compound  space group  functional  remark  result  experiment
BaV₈O₂₁  P1̄  r2SCAN meta-GGA  -  elongation of the Wulff shape 1.09; equilibrium crystal shape (ECS) flatness 1.93; largest {hkl} Wulff area fraction 49 %; average surface energy γ_avg of the Wulff particle 0.45 J/m2; E_form (5 nm NP) -2.524 eV atom⁻¹; sphericity Ψ of the equilibrium particle shape 0.81  -
CsPaO₃  C2/m  r2SCAN meta-GGA  -  elongation of the Wulff shape 1.13; equilibrium crystal shape (ECS) flatness 1.58; largest {hkl} Wulff area fraction 47 %; average surface energy γ_avg of the Wulff particle 0.43 J/m2; E_form (5 nm NP) -3.165 eV atom⁻¹; sphericity Ψ of the equilibrium particle shape 0.82  -
MgHf₃N₄  I4/mmm  r2SCAN meta-GGA  -  elongation of the Wulff shape 1; equilibrium crystal shape (ECS) flatness 1.05; average surface energy γ_avg of the Wulff particle 1.64 J/m2; E_form (5 nm NP) -1.641 eV atom⁻¹; sphericity Ψ of the equilibrium particle shape 0.82  -
KTi3N4  P3m1  r2SCAN meta-GGA  with most of the surface rearranged  elongation of the Wulff shape 1; equilibrium crystal shape (ECS) flatness 2.11; largest {hkl} Wulff area fraction 52 %; average surface energy γ_avg of the Wulff particle 0.76 J/m2; E_form (5 nm NP) -1.431 eV atom⁻¹; sphericity Ψ of the equilibrium particle shape 0.77  -
Cu3Sb  I-43d  r2SCAN meta-GGA  with most of the surface rearranged  elongation of the Wulff shape 1; equilibrium crystal shape (ECS) flatness 1; largest {hkl} Wulff area fraction 100 %; sphericity Ψ of the equilibrium particle shape 0.90  -
CaFe2O4-type MgAl₂O₄  -  r2SCAN meta-GGA  -  elongation of the Wulff shape 1.1; equilibrium crystal shape (ECS) flatness 1.27; largest {hkl} Wulff area fraction 36 %; average surface energy γ_avg of the Wulff particle 1.52 J/m2; E_form (5 nm NP) -3.056 eV atom⁻¹; sphericity Ψ of the equilibrium particle shape 0.90  MgAl2O4 (spinel, Fd-3m): mean surface energy = 1.8 J/m² (surface enthalpy, derived indirectly, oxide melt solution calorimetry)
CoPt₄  I4/mmm  r2SCAN meta-GGA  -  elongation of the Wulff shape 1; equilibrium crystal shape (ECS) flatness 1.06; average surface energy γ_avg of the Wulff particle 1.79 J/m2; E_form (5 nm NP) 0.128 eV atom⁻¹; sphericity Ψ of the equilibrium particle shape 0.93  -
Sc3Zr6Ga2Ge6Te  Pnma  r2SCAN+rVV10  -  elongation of the Wulff shape 1.17; equilibrium crystal shape (ECS) flatness 1.82; largest {hkl} Wulff area fraction 44 %; average surface energy γ_avg of the Wulff particle 1.21 J/m2; E_form (5 nm NP) -0.668 eV atom⁻¹; sphericity Ψ of the equilibrium particle shape 0.83  -
Cu₃RuO₆  R3̄  r2SCAN meta-GGA  -  elongation of the Wulff shape 1.06; equilibrium crystal shape (ECS) flatness 1; largest {hkl} Wulff area fraction 55 %; average surface energy γ_avg of the Wulff particle 0.80 J/m2; E_form (5 nm NP) -0.694 eV atom⁻¹; sphericity Ψ of the equilibrium particle shape 0.92  -
CaCu₃Rh₄O₁₂  Im3̄  r2SCAN meta-GGA  -  elongation of the Wulff shape 1; equilibrium crystal shape (ECS) flatness 1; largest {hkl} Wulff area fraction 50 %; average surface energy γ_avg of the Wulff particle 1.44 J/m2; E_form (5 nm NP) -1.016 eV atom⁻¹; sphericity Ψ of the equilibrium particle shape 0.94  -
BaPt₃P₂  C2/m  r2SCAN meta-GGA  -  elongation of the Wulff shape 1.21; equilibrium crystal shape (ECS) flatness 1.01; largest {hkl} Wulff area fraction 39 %; average surface energy γ_avg of the Wulff particle 0.82 J/m2; E_form (5 nm NP) -0.812 eV atom⁻¹; sphericity Ψ of the equilibrium particle shape 0.93  -
ScHf₅N₃  C2/m  r2SCAN meta-GGA  -  elongation of the Wulff shape 1.02; equilibrium crystal shape (ECS) flatness 1.03; average surface energy γ_avg of the Wulff particle 2.11 J/m2; E_form (5 nm NP) -1.088 eV atom⁻¹; sphericity Ψ of the equilibrium particle shape 0.94  -
Cd2Ti4N3  R-3m  r2SCAN meta-GGA  -  elongation of the Wulff shape 1; equilibrium crystal shape (ECS) flatness 1.64; largest {hkl} Wulff area fraction 40 %; average surface energy γ_avg of the Wulff particle 1.18 J/m2; E_form (5 nm NP) -1.237 eV atom⁻¹; sphericity Ψ of the equilibrium particle shape 0.82  -
Sc₅Ti₂B₈C₂H₂  R3m  r2SCAN meta-GGA  -  elongation of the Wulff shape 1; equilibrium crystal shape (ECS) flatness 4.1; largest {hkl} Wulff area fraction 67 %; average surface energy γ_avg of the Wulff particle 1.20 J/m2; E_form (5 nm NP) -0.741 eV atom⁻¹; sphericity Ψ of the equilibrium particle shape 0.66  -
Zr₆GeTa₂O₁₈  C2/c  r2SCAN meta-GGA  with most of the surface rearranged  elongation of the Wulff shape 1.04; equilibrium crystal shape (ECS) flatness 4.97; largest {hkl} Wulff area fraction 71 %; average surface energy γ_avg of the Wulff particle 0.50 J/m2; E_form (5 nm NP) -3.294 eV atom⁻¹; sphericity Ψ of the equilibrium particle shape 0.61  -
BaSr₉Be₄Ti₂N₁₂  P2₁/m  r2SCAN meta-GGA  -  elongation of the Wulff shape 1.01; equilibrium crystal shape (ECS) flatness 1.33; largest {hkl} Wulff area fraction 39 %; average surface energy γ_avg of the Wulff particle 0.76 J/m2; E_form (5 nm NP) -1.033 eV atom⁻¹; sphericity Ψ of the equilibrium particle shape 0.85  -